Simulation summary

r²SCAN run on Cu1 Ir2 Ta9(0001) slab (space group P-3c1, No. 165) finished: work function Φ = 3.90 eV
r²SCAN run on hollandite-type KRu4O8(110) slab finished: work function Φ = 3.60 eV
r²SCAN run on cubic LaCuO3(110) slab finished: work function Φ = 5.87 eV
r²SCAN run on Co3 Mn1(10-10) slab (space group P63/mmc, No. 194) finished: work function Φ = 4.24 eV
r²SCAN run on Na1 O3 W1(310) slab (space group Pm-3m, No. 221) finished: work function Φ = 3.87 eV
r²SCAN run on As2 Ba1 Ge6 In2(10-17) slab (space group R-3m, No. 166) finished: work function Φ = 4.21 eV
r²SCAN run on B2 VMn(211) slab finished: work function Φ = 3.92 eV
r²SCAN run on Ca6Mg3Al (space group P21/m), (010) surface finished: work function Φ = 3.20 eV
r²SCAN run on C3 Mo1 Ti2(203) slab (space group Pnma, No. 62) finished: work function Φ = 3.91 eV
r²SCAN run on Cs3 Pb4 Pd1(100) slab (space group Pmmn, No. 59) finished: work function Φ = 2.65 eV
r²SCAN run on Lu2 Ru6 Sn3 W1(132) slab (space group Immm, No. 71) finished: work function Φ = 4.20 eV
r²SCAN run on In1 Pd2 Ti2(100) slab (space group P4/mbm, No. 127) finished: work function Φ = 4.42 eV
r²SCAN run on IrAlSi (space group Pnma), (101) surface finished: work function Φ = 4.04 eV
r²SCAN run on Hf2TiNi9 (space group R-3m), (02-21) surface, no spin finished: work function Φ = 4.46 eV
r²SCAN run on Al1 Fe1 Mn2 Ti2(110) slab (space group Cmcm, No. 63) finished: work function Φ = 4.18 eV
r²SCAN run on dicobalt silicide(101) slab (space group I4/mcm, No. 140) finished: work function Φ = 4.60 eV
r²SCAN run on Fe2 Ga1 Sm5(100) slab (space group I4/mcm, No. 140) finished: work function Φ = 2.84 eV
r2SCAN+rVV10 run on Fe8 Nb1 Zr3(110) slab (space group P-4m2, No. 115) finished: work function Φ = 3.72 eV
r²SCAN run on Be1 Ni1 W1(012) slab (space group Pnma, No. 62), no spin finished: work function Φ = 4.59 eV
r2SCAN+rVV10 run on Fe2 Nb1(311) slab (space group Fd-3m, No. 227) finished: work function Φ = 4.33 eV
GGA-PBEsol run on Cr2 La1 N6 Th2(101) slab (space group I4/mmm, No. 139) finished: work function Φ = 3.46 eV
r²SCAN run on MnGaAs2 (space group I-42d), (110) surface finished: work function Φ = 5.09 eV
r²SCAN run on Co2 Mn1 Ta1(110) slab (space group Fm-3m, No. 225) finished: work function Φ = 4.73 eV
r²SCAN run on Ir1 Mn2 Pt1(021) slab (space group Cmmm, No. 65) finished: work function Φ = 4.85 eV
r²SCAN run on vanadium(III) nitride(10-10) slab (space group P63/mmc, No. 194) finished: work function Φ = 4.21 eV; vs expt.: VN (Fm-3m): work function 3.56 eV
r²SCAN run on Ti3BO (space group Pnma), (120) surface finished: work function Φ = 3.55 eV
r²SCAN run on In7 Mg1 Na2(110) slab (space group P-4m2, No. 115) finished: work function Φ = 3.62 eV
r²SCAN run on MgSi (space group P21/m), (101) surface finished: work function Φ = 3.16 eV
r²SCAN run on Al1 B1 Mn3(110) slab (space group Pm-3m, No. 221) finished: work function Φ = 3.67 eV
r²SCAN run on B1 Ru3 Ta1(221) slab (space group Pm-3m, No. 221) finished: work function Φ = 4.74 eV
r²SCAN run on Fe4 Ni1 Pt2(103) slab (space group I4/mmm, No. 139) finished: work function Φ = 4.52 eV
r²SCAN run on Ti4Fe3Pd4Sn4 (space group P-43m), (100) surface finished: work function Φ = 4.05 eV